AM05 predicts that InPb₄Te₅ (100) (space group No. 139) (9.0 Å film) (remark: doubtful: it includes the strain energy of another functional's geometry) has a surface energy γ of 0.26 J/m^2.

PBEsol predicts that AuCu₂Sn₃ (100) (space group No. 12) (10.9 Å film) has a surface energy γ of 0.85 J/m^2.

PBE predicts that CoCu (101̄0) (space group No. 194) (6.5 Å film) has a surface energy γ of 1.75 J/m^2.

r2SCAN gives SSiZr (100) (space group No. 129) (5.3 Å film) a surface energy γ of 1.88 J/m^2.

rev-vdW-DF2+U gives the (111) surface of GdPt3 (space group Pm-3m) (11.8 Å film) (remark: doubtful: it includes the strain energy of another functional's geometry) a surface energy γ of 1.78 J/m^2.

PBE gives N₂ScY (110) (space group No. 123) (16.6 Å film) a surface energy γ of 0.89 J/m^2.

r2SCAN gives the (001) surface of PdAs2 (space group Pa-3) (9.0 Å film) a surface energy γ of 0.88 J/m^2.

r2SCAN predicts that NZr₂ (100) (space group No. 136) (10.7 Å film) has a surface energy γ of 2.53 J/m^2.